[r2SCAN with HSE06 band edges] chalcopyrite GaAs0.5P0.5 in I-42d, O_{P}, in the growth that favours it most: ΔHf (EF = E_VBM + Eg/2) = 2.33 eV
[r2SCAN+rVV10 with HSE06 band edges] ordered Mg0.25Hg0.25Cd0.5S in I-42m, Eu_{Hg}, in the growth that favours it most: ΔHf (EF = E_VBM + Eg/2) = 1.05 eV
[r2SCAN+rVV10 with HSE06 band edges] ordered In0.5Al0.5Sb in P-4m2, V_{Al}, in the growth that favours it most (remark: further charges may be stable): ΔHf (EF = E_VBM + Eg/2) = 1.87 eV
[r2SCAN with HSE06 band edges] ordered Ga0.875Al0.125P in F-43m, Al_{Ga}, site 24g at 0.0 0.25 0.25, in the growth that favours it most: ΔHf (EF = E_VBM + Eg/2) = 0.00 eV
[r2SCAN with HSE06 band edges] Ga4TiO8 in C2/m, V_{O}, site 4i at 0.17 0 0.22, in the growth that favours it most (remark: further charges may be stable): ΔHf (EF = E_VBM + Eg/2) = -0.85 eV
[r2SCAN with HSE06 band edges] ordered MgSiAs0.5P1.5 in C2, C_{P}, site 2b at 0 0.72 0.5, in the growth that favours it most: ΔHf (EF = E_VBM + Eg/2) = 2.15 eV
[r2SCAN+rVV10 with HSE06 band edges] gallium(III) telluride in Cc, V_{Ga}, site 4a at 0 0.09 0, in the growth that favours it most: ΔHf (EF = E_VBM + Eg/2) = 0.75 eV
[r2SCAN with HSE06 band edges] CaCuN in P4_2/mmc, O_{N}, in the growth that favours it most (remark: further charges may be stable): ΔHf (EF = E_VBM + Eg/2) = 1.49 eV
[r2SCAN with HSE06 band edges] LaPS in Pnma, Cl_{S}, site 4c at 0.01 0.25 0.31, in the growth that favours it most (remark: further charges may be stable): ΔHf (EF = E_VBM + Eg/2) = -0.35 eV
[r2SCAN with HSE06 band edges] Cu2ZnSiTeS3 in Cm, N_{Te}, in the growth that favours it most: ΔHf (EF = E_VBM + Eg/2) = 2.36 eV
[r2SCAN with HSE06 band edges] MgSe2O5 in Pbcn, S on O's site, site 4c at 0 0.43 0.25, in the growth that favours it most (remark: further charges may be stable): ΔHf (EF = E_VBM + Eg/2) = 4.06 eV
[r2SCAN+rVV10 with HSE06 band edges] ε-molybdenum trioxide, Ta_{Mo}, in equilibrium with the phases into which the crystal would decompose (remark: further charges may be stable): ΔHf (EF = E_VBM + Eg/2) = 2.01 eV
[r2SCAN with HSE06 band edges] GaAl3N4 in P-43m, N on Ga's site, in the growth that favours it most: ΔHf (EF = E_VBM + Eg/2) = 9.19 eV
[r2SCAN+rVV10 with HSE06 band edges] skippenite (Bi2TeSe2), H_{i}, in the growth that favours it most: ΔHf (EF = E_VBM + Eg/2) = 1.15 eV
[r2SCAN with HSE06 band edges] Al7BN8 in Cm, P_{Al}, site 4b at 0.26 0.25 0.51, in the growth that favours it most (remark: further charges may be stable): ΔHf (EF = E_VBM + Eg/2) = -0.29 eV
[r2SCAN+rVV10 with HSE06 band edges] Sr2Ge2Se5 in P21/c, Sr vacancy, site 4e at 0.01 0.16 0.47, in the growth that favours it most (remark: further charges may be stable): ΔHf (EF = E_VBM + Eg/2) = 1.15 eV
[r2SCAN+rVV10 with HSE06 band edges] GaAl3Sb4 in P-43m, Ga vacancy, in the growth that favours it most (remark: further charges may be stable): ΔHf (EF = E_VBM + Eg/2) = 2.45 eV
[r2SCAN+rVV10 with HSE06 band edges] CaAl2Si2-type BaCd2As2, V_{Ba}, in the growth that favours it most: ΔHf (EF = E_VBM + Eg/2) = 0.67 eV
[r2SCAN with HSE06 band edges] ordered Sr0.75Ca0.25O in Cmmm, Li_{Ca}, in the growth that favours it most: ΔHf (EF = E_VBM + Eg/2) = 0.21 eV
[r2SCAN with HSE06 band edges] ordered In0.5Al0.5N in I-42d, C_{N}, in equilibrium with the phases into which the crystal would decompose: ΔHf (EF = E_VBM + Eg/2) = 3.89 eV
[r2SCAN with HSE06 band edges] Zn4P6ON12 in I-43m, V_{Zn}, in equilibrium with the phases into which the crystal would decompose: ΔHf (EF = E_VBM + Eg/2) = 3.03 eV
[r2SCAN with HSE06 band edges] Cu2Ga2SeS3 in C2, F on Se's site, in the growth that favours it most: ΔHf (EF = E_VBM + Eg/2) = 1.56 eV
[r2SCAN+rVV10 with HSE06 band edges] ordered Cd0.8Zn0.2Te in R3m, In_{Cd}, site 3a at 0 0 0.2, in the growth that favours it most: ΔHf (EF = E_VBM + Eg/2) = 0.02 eV
[r2SCAN with HSE06 band edges] MgBeS2 in I-42d, Tm_{Mg}, in the growth that favours it most (remark: further charges may be stable): ΔHf (EF = E_VBM + Eg/2) = 0.74 eV